First-principles data

Task: estimate the HSE06+D3(BJ) result for an As-on-Se substitution (next to 1 Bi and 2 Sb) in Bi$_{3}$Sb$_{3}$Se$_{2}$Te$_{7}$ (#8) (1 in 6).
Answer: substitutional energy 0.96 eV

Task: estimate the r²SCAN result for a Se-on-Br substitution (site 1 of 3) in KTl$_{4}$Br$_{5}$ (#71) (1 in 15).
Answer: substitutional energy 2.46 eV

Q: What does HSE give for Hf2TiZrO8 (I-4)?
A: The theoretical VBM–CBM gap is 5.10 eV.

Q: What does HSE give for a neutral O vacancy (site 2 of 8) in Cd3Ga2HfO8 (Cm) (28-atom cell)?
A: The theoretical largest gap near E$_{F}$ is 1.008 eV and the theoretical electronic gap between occupied and empty levels is 0.994 eV.

Task: estimate the r2SCAN+SOC result for Ba4Sr3Ca2 (C2/m).
Answer: formation energy 0.02 eV per atom

Task: estimate the GGA-PBEsol result for the (010) surface plane of Sr$_{2}$CaP$_{4}$ (#43) (8.6 Å film).
Answer: ionisation energy 3.22 eV

Task: estimate the r2SCAN+D4 result for a neutral F interstitial in Ga3AlSb4 (P-4m2) (32-atom cell, from the pure elements).
Answer: E$_{form}$ -2.41 eV

Q: What does SevenNet-l3i5 (machine-learned potential) give for a neutral N monovacancy (site 2 of 8) in InGa$_{4}$Al$_{3}$N$_{8}$ (#8) (32-atom cell, from the pure elements)?
A: The E$_{form}$ is 5.82 eV.

Q: What does SOGGA give for the (110) surface plane of Ti$_{5}$Ni$_{3}$ (#123) (10.5 Å film)?
A: The N(E) within ~0.2 eV of E$_{F}$ is 1.259 states/eV per atom.

Task: estimate the GGA-PBEsol result for a 2D sheet of niobium(IV) telluride.
Answer: work function φ 5.06 eV

Q: What does GGA-PBEsol give for the (0001) surface plane of Sr$_{3}$MnN$_{3}$ (#176) (7.8 Å film) (remark: doubtful)?
A: The net magnetization is 0.11 Bohr magnetons per atom.

Task: estimate the PBEsol+D3 result for a Hg-on-Ga substitution (3-fold site) in SrGa$_{6}$ (#123) (1 in 24) (remark: doubtful: it includes the strain energy of another functional's geometry).
Answer: substitutional energy -0.01 eV